| formula | system | method | remark | lower-bound log₁₀ uptake-rate ratio, TiN(100)/Si3N4, at 350 °C | upper bound on log10(r_TiN(100)/r_Si3N4) at 350 °C |
|---|---|---|---|---|---|
| pristine TiN(100) compared to amorphous Si3N4 bearing NH2 (4.3 nm⁻²) and NH (4.3 nm⁻²) | initial uptake of RuO4 after the inhibitor acetylacetone (enol) (100 Pa; a full layer wherever it stays), at 10 Pa precursor | transition-state theory on optB88-vdW//r²SCAN+rVV10 (no better than guessing on published processes) | r2SCAN+rVV10 missed its lab check on sticking probabilities; first steps on ideal surfaces, not a film's selectivity; one patch of a glass that a learned potential made; the limits are for a further step that takes 1 s or no time; the slab has a lower form; this approach missed its lab check on selectivity; uptake on TiN(100) is rough | 0.9 | 3.7 |